DFT results

formula; case; theory; remark; result
Bi3SbSe6; neutral Se-site vacancy (VSe) (site 1 of 6) in a sheet, 20 atoms per supercell; PBE+D3(BJ); doubtful; electron affinity (EA) 4.7 eV
SrIn2; film with its surfaces parallel to the (10-10) planes, around 9 angstroms thick, outermost indium swapped out for mercury; DFT-PBEsol; -; "mean NN distance 3.148 Å; geometric thickness (center to center of the outermost atoms) 7.472 Å; distance from a substituted site to the nearest host atom in the film 3.090 Å"